{"formula": "α-quartz SiO2(0001) with 9.7 geminal silanols per nm² after addition of 4.2 HCl per nm²", "case": "recoil ejection of H2O from the surface, single 7.016 eV recoil event, entire H2O fragment knocked perpendicularly away from the surface, initially held by 1 O–Si bond with its O atom 3.30 Å lower than the highest atom, lateral cell area 1.44 nm², 0 K", "xc": "r2SCAN molecular dynamics", "remark": "may be off, as the trajectory didn't conserve energy well", "kinetic energy of H2O along the surface normal at t = 6.47 fs [eV]": 5.14, "kinetic energy of H2O along the surface normal at t = 14.95 fs [eV]": 1.84, "kinetic energy of H2O along the surface normal at t = 33.98 fs [eV]": 0.13, "kinetic energy of H2O along the surface normal at t = 121.77 fs [eV]": 0.31, "kinetic energy of H2O along the surface normal at t = 147.99 fs [eV]": 0.35, "kinetic energy of H2O along the surface normal at t = 173.53 fs [eV]": 0.37}